First-principles data

Within r²SCAN+rVV10, thallium cerium praseodymium sulfide (Tl3Ce2PrS6) (space group C2/m) is found to have a volume of 28.1 Å³/atom. LiYMo3O8 (space group P3m1) was studied in r²SCAN+U, where its mean Bader basin volume (Li) equals 2.7 Å³, its mean Bader basin volume (Y) equals 13.2 Å³, its mean Bader basin volume (Mo) equals 10.7 Å³ and its mean Bader basin volume (O) equals 14.0 Å³. RbMnSbI6 (space group P312) was studied in r²SCAN+U+rVV10, where its electron mass (in the ab plane) equals 1.3 m_e and its electron mass (along c) equals 0.95 m_e. Within r²SCAN, intermetallic NbV2Fe3 (space group P4/mmm) is found to have a colour CIELAB (L*) of 76, a colour CIELAB (a*) of 3, a colour CIELAB (b*) of -1 and a colour CIELAB (C*) of 4.